Crystal  Space group  Method  Result
uranyl fluoride  R-3m, no. 166  r2SCAN+rVV10  electron affinity of the monolayer 6.40 eV; monolayer thickness between outermost atomic centers 3.50 Å; monolayer strain on release from the crystal 0.0 %; bulk interlayer spacing 5.00 Å; shortest interlayer contact 2.86 Å
InTeSe  P21/c  r2SCAN+rVV10  electron affinity of the monolayer 3.86 eV; monolayer thickness between outermost atomic centers 5.74 Å; bulk interlayer spacing 7.78 Å; shortest interlayer contact 3.91 Å
CsSnH  P2_1/m, no. 11  r2SCAN+rVV10  electron affinity of the monolayer 1.38 eV; monolayer thickness between outermost atomic centers 4.46 Å; bulk interlayer spacing 7.30 Å; shortest interlayer contact 4.22 Å
tin diselenide  P-3m1, no. 164  r2SCAN+rVV10  electron affinity of the monolayer 5.23 eV; monolayer thickness between outermost atomic centers 3.15 Å; monolayer strain on release from the crystal -0.3 %; bulk interlayer spacing 6.23 Å; shortest interlayer contact 3.79 Å
AmIF  P4/nmm, no. 129  r2SCAN+rVV10  electron affinity of the monolayer 2.29 eV; monolayer thickness between outermost atomic centers 6.03 Å; monolayer strain on release from the crystal -1.5 %; bulk interlayer spacing 8.59 Å; shortest interlayer contact 4.09 Å
HgTcF6  C2/m, no. 12  r2SCAN+rVV10  electron affinity of the monolayer 5.60 eV; monolayer thickness between outermost atomic centers 2.57 Å; bulk interlayer spacing 3.91 Å; shortest interlayer contact 2.69 Å
BiHgO2Cl  P2_1/m, no. 11  r2SCAN+rVV10  electron affinity of the monolayer 3.66 eV; monolayer thickness between outermost atomic centers 6.15 Å; bulk interlayer spacing 6.03 Å; shortest interlayer contact 3.25 Å
C8H7EuO9S  P-1, no. 2  r2SCAN+rVV10  electron affinity of the monolayer 6.48 eV; monolayer total magnetic moment 6 μB per formula unit; monolayer thickness between outermost atomic centers 8.86 Å; bulk interlayer spacing 8.70 Å; shortest interlayer contact 1.84 Å
OsBr2Cl6  P21/c  r2SCAN+rVV10  electron affinity of the monolayer 6.01 eV; monolayer total magnetic moment 2 μB per formula unit; monolayer thickness between outermost atomic centers 3.51 Å; bulk interlayer spacing 5.82 Å; shortest interlayer contact 3.57 Å
AuO  C2/m  r2SCAN+rVV10  electron affinity of the monolayer 5.04 eV; monolayer thickness between outermost atomic centers 1.47 Å; bulk interlayer spacing 3.13 Å; shortest interlayer contact 3.02 Å
RhSiTe3  R-3, no. 148  r2SCAN+rVV10  electron affinity of the monolayer 4.24 eV; monolayer thickness between outermost atomic centers 3.25 Å; monolayer strain on release from the crystal -0.4 %; bulk interlayer spacing 6.70 Å; shortest interlayer contact 4.08 Å
InSiTe3  P-31m, no. 162  r2SCAN+rVV10  electron affinity of the monolayer 4.38 eV; monolayer thickness between outermost atomic centers 3.78 Å; monolayer strain on release from the crystal 0.0 %; bulk interlayer spacing 7.21 Å; shortest interlayer contact 4.11 Å
AuInSe2  P-421m  r2SCAN+rVV10  electron affinity of the monolayer 3.82 eV; monolayer thickness between outermost atomic centers 3.65 Å; monolayer strain on release from the crystal -0.2 %; bulk interlayer spacing 6.34 Å; shortest interlayer contact 3.26 Å
MnPtTe4  C2/m, no. 12  r2SCAN+rVV10  electron affinity of the monolayer 4.55 eV; monolayer thickness between outermost atomic centers 2.96 Å; bulk interlayer spacing 5.55 Å; shortest interlayer contact 3.46 Å
AgIrCl6  C2  r2SCAN+rVV10  electron affinity of the monolayer 6.82 eV; monolayer total magnetic moment 2 μB per formula unit; monolayer thickness between outermost atomic centers 2.67 Å; monolayer strain on release from the crystal 0.0 %; bulk interlayer spacing 5.53 Å; shortest interlayer contact 3.39 Å
MnGe2I6  P-31m, no. 162  r2SCAN+U+rVV10  electron affinity of the monolayer 3.29 eV; monolayer total magnetic moment 5 μB per formula unit; monolayer thickness between outermost atomic centers 3.43 Å; monolayer strain on release from the crystal 0.0 %; bulk interlayer spacing 6.87 Å; shortest interlayer contact 4.18 Å
TlPH2Se2  C2/m  r2SCAN+rVV10  electron affinity of the monolayer 3.36 eV; monolayer thickness between outermost atomic centers 4.97 Å; bulk interlayer spacing 5.46 Å; shortest interlayer contact 2.27 Å
PaOTeBr  R3m, no. 160  r2SCAN+rVV10  electron affinity of the monolayer 4.90 eV; monolayer thickness between outermost atomic centers 4.30 Å; monolayer strain on release from the crystal 0.0 %; bulk interlayer spacing 7.54 Å; shortest interlayer contact 3.93 Å
BiRuO5  P1  r2SCAN+rVV10  electron affinity of the monolayer 6.63 eV; monolayer total magnetic moment 1 μB per formula unit; monolayer thickness between outermost atomic centers 5.86 Å; bulk interlayer spacing 7.44 Å; shortest interlayer contact 2.71 Å
zirconium trisulfide  Cmcm, no. 63  r2SCAN+rVV10  electron affinity of the monolayer 4.82 eV; monolayer thickness between outermost atomic centers 5.91 Å; bulk interlayer spacing 9.12 Å; shortest interlayer contact 3.70 Å
CmSeI  Pmmn, no. 59  r2SCAN+rVV10  electron affinity of the monolayer 4.05 eV; monolayer thickness between outermost atomic centers 6.83 Å; bulk interlayer spacing 8.86 Å; shortest interlayer contact 4.17 Å
NaH2SeI  Pmma, no. 51  r2SCAN+rVV10  electron affinity of the monolayer 1.63 eV; monolayer thickness between outermost atomic centers 6.65 Å; bulk interlayer spacing 6.82 Å; shortest interlayer contact 2.79 Å
InSb3S6  Cmc2_1, no. 36  r2SCAN+rVV10  electron affinity of the monolayer 4.26 eV; monolayer thickness between outermost atomic centers 6.09 Å; bulk interlayer spacing 6.96 Å; shortest interlayer contact 3.35 Å
TlSbO3  P-31c  r2SCAN+rVV10  electron affinity of the monolayer 2.50 eV; monolayer thickness between outermost atomic centers 5.27 Å; monolayer strain on release from the crystal -0.4 %; bulk interlayer spacing 7.02 Å; shortest interlayer contact 3.54 Å
C6H18CoHgN4Sb2Se5  P-1  r2SCAN+rVV10  electron affinity of the monolayer 2.14 eV; monolayer thickness between outermost atomic centers 13.02 Å; bulk interlayer spacing 11.59 Å; shortest interlayer contact 2.52 Å
MnBrF  P2_1/m, no. 11  r2SCAN+U+rVV10  electron affinity of the monolayer 2.59 eV; monolayer thickness between outermost atomic centers 3.37 Å; monolayer strain on release from the crystal 0.0 %; bulk interlayer spacing 5.75 Å; shortest interlayer contact 3.30 Å
HfTeSe  C2/m, no. 12  r2SCAN+rVV10  electron affinity of the monolayer 4.83 eV; monolayer thickness between outermost atomic centers 3.58 Å; monolayer strain on release from the crystal 0.0 %; bulk interlayer spacing 6.56 Å; shortest interlayer contact 3.89 Å